According to r2SCAN+rVV10//rev-vdW-DF2, AlH3(N(CH3)3)* → AlH3* + N(CH3)3* on the Ru(0001) surface (remark: this method puts whole depositions too far uphill) has a reaction energy for separately adsorbed reactants and products of 0.62 eV.
At the a collision-limit estimate on PBE0-D3(BJ) level, the gas-phase reaction Fe(PF3)4 → Fe(PF3)3 + PF3 (remark: not checked against measurements) shows a log10(k∞,max/s⁻¹) at 200 °C of 3.0, a log10(k∞,max/s⁻¹) at 300 °C of 5.8 and a log10(k∞,max/s⁻¹) at 400 °C of 7.8.
According to CCSD(T)//ωB97X-D3(BJ), the gas-phase dissociative electron attachment e⁻ + SiMe3(SH) → SiMe2(SH)⁻ + CH3 (remark: not checked against measurements) has a thermochemical threshold at 0 K of 2.42 eV.
At the r2SCAN level, ZrO2 (polar orthorhombic, Pca2_1) with Al on 6.25% of cation sites and O-site vacancies of which 1.56% of O sites are compensating and 3.12% uncompensated (0 GPa, Zr30Al2O61 quasirandom supercell, single configuration, single domain, 1-axis on the long axis, 3-axis on the polarization vector as defined from cubic fluorite) (remark: not checked against measurements) shows a piezoelectric stress constant e33 of -1.02 C m⁻², a piezoelectric stress constant e31 of -0.81 C m⁻², a piezoelectric stress constant e32 of -1.18 C m⁻², a piezoelectric stress constant e15 of -0.11 C m⁻² and a piezoelectric stress constant e24 of 1.08 C m⁻².
According to harmonic transition-state theory on rev-vdW-DF2, the reaction NH3* → NH2* + H* on Ru/Si-terminated CsCl-type RuSi(110) (remark: this method missed its lab check on barriers) has a 200 °C forward rate constant, log10(k/s⁻¹) of -1.0, a 300 °C forward rate constant, log10(k/s⁻¹) of 1.3, a 400 °C forward rate constant, log10(k/s⁻¹) of 3.0, a log10(k_rev/s⁻¹) at 300 °C, per site at unit coverages of 5.1 and a base-10 logarithm of the reactive sticking coefficient at 300 °C of -6.0.
At the PBEsol at r2SCAN's lattice level, substitutional B paired with substitutional Sn (B_Si–Sn_Si) in diamond cubic Si (Fd-3m, no. 227) (-1 charge state, C_3v configuration) shows a mean bond length d_B–Si from the defect B to its 3 nearest Si atoms (64-atom host supercell, 1×1×1 k-mesh) of 2.051 angstrom.
At the HSE06 level, Cr on Zr's site in HfZrO4 (P-1) (an ordered alloy) (remark: this method missed its lab check on levels) shows a 300 K emission peak width (FWHM) for capture of a CBM electron by the 0 charge state of 0.77 eV.
At the r2SCAN-D4//ωB97X-D3(BJ) level, the gas-phase dissociative ionization e⁻ + InMe2(OH2) → InMe(OH2) + CH3⁺ + 2 e⁻ (remark: not checked against measurements) shows a thermochemical threshold at 0 K of 11.28 eV.
At the scalar-relativistic r2SCAN level, a neutral K atom interacting with a neutral Zn atom in vacuum (for the lowest-energy unrestricted determinant found) shows a total spin squared ⟨S²⟩ at an interatomic distance of 0.2 Å of 8.76, a total spin squared ⟨S²⟩ at an interatomic distance of 0.25 Å of 0.75, a total spin squared ⟨S²⟩ at an interatomic distance of 0.3 Å of 0.75, a total spin squared ⟨S²⟩ at an interatomic distance of 0.35 Å of 0.75, a total spin squared ⟨S²⟩ at an interatomic distance of 0.4 Å of 0.77 and a total spin squared ⟨S²⟩ at an interatomic distance of 0.45 Å of 0.76.
At the r2SCAN+rVV10 level, GaCl3 adsorbed on a bare TiSi2 (C54) (001) slab (associative (non-dissociative) adsorption at 0.64 nm⁻²) (remark: the thin slab distorts; the surface is metastable, as it has a lower form; at best metastable, as a reacted form is lower in r2SCAN+rVV10) shows a shortest Cl_ads–Ti_surf bond distance of 2.48 angstrom, a shortest Ga_ads–Si_surf bond distance of 2.37 angstrom and a largest change in Ga-Cl bond length on adsorption of 0.351 angstrom.
At the RPBE-D3//r2SCAN+rVV10 level, SiMe4 adsorbed on Si0.5Ge0.5(100)-(2×1), with one Cl on each dimer atom (associative (non-dissociative) adsorption at 0.82 nm⁻²) (remark: not checked against measurements; one random arrangement of the alloy) shows an electronic adsorption energy ΔE_ads, exothermic negative of -0.29 eV.
At the PBEsol level, the step (edge ∥ [011]) on the (100) surface (Al termination) of RuAl (Pm-3m, no. 221) (unreconstructed, stoichiometric single-layer step, from vicinal (3 -1 1) with terrace width 6.3 Å, most stable edge termination in PBEsol at midpoint chemical potentials, its lowest-coordinated atom being 6-fold coordinated Al) shows a reduction in step energy per period due to relaxation of -186 meV, a total coordination deficit per step period relative to the terraces (r_cut = 3.09 Å) of 6, a period along the step edge of 4.21 angstrom and a height of the surface step of 2.98 angstrom.